Computed values

Compound & Space group & Method & Magnetic moment per atom [μB per atom] \\
\hline
Na2Cu2B12O21 & C2/c & r²SCAN & 0.0 \\
CoNb2S6 & P-1 & r²SCAN+rVV10 & 0.0 \\
La8 Ni2 Rh1 & C2/m & r²SCAN & 0.1 \\
Fe1 Ga2 Nb6 & P$\bar{6}$2m & r²SCAN & 0.0 \\
Fe1 Hf5 Te3 & Pnma & r²SCAN & 0.1 \\
FePO4 & P6422 & r²SCAN+U & 0.0 \\
Ni1 O6 Sr2 Te1 & I4/m & r²SCAN+U & 0.0 \\
CaNp2Cl8 & C2/m & r²SCAN+rVV10 & 0.0 \\
Rh1 Ti6 Zn1 & Pm$\bar{3}$ & r²SCAN & 0.5 \\
LaBi4Fe5O15 & P1 & r²SCAN+U & 0.0 \\
Cr1 Se1 Te1 & P2$_{1}$/m & r²SCAN+rVV10 & 0.8 \\
Pu1 S6 Sb2 Tl3 & P$\bar{1}$ & r²SCAN+rVV10 & 0.0 \\
CuMnSn2Te5 & Cmc21 & r²SCAN+rVV10 & 0.3 \\
Ba1 F6 W1 & C2/m & r²SCAN+U & 0.2 \\
yavapaiite (ferric potassium sulfate) & - & r²SCAN+U & 0.0 \\
Mo1 O11 P3 Si1 & R$\bar{3}$c & r²SCAN+U & 0.0 \\
B8 Mn2 Ru18 Ti9 & P4/mbm & r²SCAN & 0.0 \\
Fe1 Nb3 Te6 & P6$_{3}$22 & r²SCAN+rVV10 & 0.0 \\
Cl6 Mn1 Na1 Tl3 & R$\bar{3}$c & r²SCAN+U+rVV10 & 0.0 \\
Ba2 Fe1 O6 Sr1 & Fm$\bar{3}$m & r²SCAN+U & 0.4 \\
Cd2CoBr6 & P-31m & r²SCAN+U+rVV10 & 0.0 \\
rhodonite (CaMn$_{4}$Si$_{5}$O$_{15}$) & - & r²SCAN+U & 0.0 \\
Ca1 I1 O2 Pu1 & P2$_{1}$/m & r²SCAN & 0.0 \\
Sr2CuO2ICl & I4mm & r²SCAN+rVV10 & 0.0 \\
Cr1 Na1 Se4 V1 & Pm & r²SCAN & 0.6 \\
Ca3 Fe1 Mn7 O24 Sr5 & Cm & r²SCAN+U & 0.2 \\
Zr2Co2Sn & Cmmm & r²SCAN & 0.0 \\
Fe1 Mo1 Nb1 V1 & F$\bar{4}$3m & r²SCAN & 0.2 \\
VW2Pt8 & C2/m & r²SCAN & 0.0 \\
Br4 F2 Rb2 Ta1 & C2/m & r²SCAN+rVV10 & 0.0 \\
Li2GaMoF8 & Cmmm & r²SCAN+U & 0.2 \\
O3-NaCrO2 & R-3m & r²SCAN+U & 0.0 \\